DFT results

## InOI (Pmmn)
DD-r2SCANH with spin-orbit coupling results
excess of the least direct gap over the band gap by DD-r2SCANH: 0.13 eV

## delafossite CuBO2
DD-r2SCANH with spin-orbit coupling results
excess of the least direct gap over the band gap by DD-r2SCANH: 0.31 eV

## Li2AuPS4 (C2)
DD-r2SCANH with spin-orbit coupling results
excess of the least direct gap over the band gap by DD-r2SCANH: 0.43 eV

## BaSnS2 (P2_1/c)
DD-r2SCANH with spin-orbit coupling results
excess of the least direct gap over the band gap by DD-r2SCANH: 0.03 eV

## Tl3AsO4 (Imm2)
DD-r2SCANH with spin-orbit coupling results
excess of the least direct gap over the band gap by DD-r2SCANH: 0.21 eV

## kappa-Al2O3
DD-r2SCANH results
excess of the least direct gap over the band gap by DD-r2SCANH: 0.00 eV

## Na9H4F5 (Pmmn)
DD-r2SCANH results
excess of the least direct gap over the band gap by DD-r2SCANH: 0.25 eV

## NaIO3 (Pnma)
DD-r2SCANH with spin-orbit coupling results
excess of the least direct gap over the band gap by DD-r2SCANH: 0.26 eV

## RbBiW2O8 (C2/c)
DD-r2SCANH with spin-orbit coupling results
excess of the least direct gap over the band gap by DD-r2SCANH: 0.15 eV

## LiInGeS4 (Pc)
DD-r2SCANH with spin-orbit coupling results
excess of the least direct gap over the band gap by DD-r2SCANH: 0.00 eV

## ilmenite MgSnO3
DD-r2SCANH with spin-orbit coupling results
excess of the least direct gap over the band gap by DD-r2SCANH: 0.21 eV

## K2NaBP2 (Immm)
DD-r2SCANH results
excess of the least direct gap over the band gap by DD-r2SCANH: 0.47 eV

## M'-LuTaO4 (P2/c)
DD-r2SCANH with spin-orbit coupling results
excess of the least direct gap over the band gap by DD-r2SCANH: 0.32 eV

## RbClO3 (R3m)
DD-r2SCANH with spin-orbit coupling results
excess of the least direct gap over the band gap by DD-r2SCANH: 0.00 eV

## BiGaO3 (Pm)
DD-r2SCANH with spin-orbit coupling results
excess of the least direct gap over the band gap by DD-r2SCANH: 0.68 eV

## malayaite (CaSnSiO5)
DD-r2SCANH with spin-orbit coupling results
excess of the least direct gap over the band gap by DD-r2SCANH: 0.13 eV

## LiAgHgI4 (I-4)
DD-r2SCANH with spin-orbit coupling results
excess of the least direct gap over the band gap by DD-r2SCANH: 0.00 eV

## TlAlMo2O8 (P-3m1)
DD-r2SCANH with spin-orbit coupling results
excess of the least direct gap over the band gap by DD-r2SCANH: 0.08 eV

## Ba2NBr (P-3m1)
DD-r2SCANH with spin-orbit coupling results
excess of the least direct gap over the band gap by DD-r2SCANH: 0.00 eV

## ZnPt(CN)4 (P-42m)
DD-r2SCANH with spin-orbit coupling results
excess of the least direct gap over the band gap by DD-r2SCANH: 0.06 eV

## triclinic NbS3
DD-r2SCANH with spin-orbit coupling results
excess of the least direct gap over the band gap by DD-r2SCANH: 0.29 eV

## CaCN2 (R-3m)
DD-r2SCANH results
excess of the least direct gap over the band gap by DD-r2SCANH: 0.79 eV

## Cs2Ba2SnTe (P2_1/m)
DD-r2SCANH with spin-orbit coupling results
excess of the least direct gap over the band gap by DD-r2SCANH: 0.00 eV

## TlAg3S2 (C2/m)
DD-r2SCANH with spin-orbit coupling results
excess of the least direct gap over the band gap by DD-r2SCANH: 0.01 eV

## CuScS2 (Pnma)
DD-r2SCANH with spin-orbit coupling results
excess of the least direct gap over the band gap by DD-r2SCANH: 0.22 eV

## Cd2ZnTeO6 (P2_1/c)
DD-r2SCANH with spin-orbit coupling results
excess of the least direct gap over the band gap by DD-r2SCANH: 0.00 eV

## PbBrCl (Pnma)
DD-r2SCANH with spin-orbit coupling results
excess of the least direct gap over the band gap by DD-r2SCANH: 0.17 eV

## RbAu(SeO4)2 (C2/m)
DD-r2SCANH with spin-orbit coupling results
excess of the least direct gap over the band gap by DD-r2SCANH: 0.00 eV

## Pb2La2O7 (Fd-3m)
DD-r2SCANH with spin-orbit coupling results
excess of the least direct gap over the band gap by DD-r2SCANH: 0.00 eV

## Li2CaGeO4 (I-42m)
DD-r2SCANH with spin-orbit coupling results
excess of the least direct gap over the band gap by DD-r2SCANH: 0.02 eV

## rhombohedral KIO3
DD-r2SCANH with spin-orbit coupling results
excess of the least direct gap over the band gap by DD-r2SCANH: 0.00 eV

## Rb2AgAsCl6 (Fm-3m)
DD-r2SCANH with spin-orbit coupling results
excess of the least direct gap over the band gap by DD-r2SCANH: 1.16 eV